Computed values

- CaZn$_{3}$O$_{4}$ (Cm, monoclinic): GGA-PBE volume 14 Å³/atom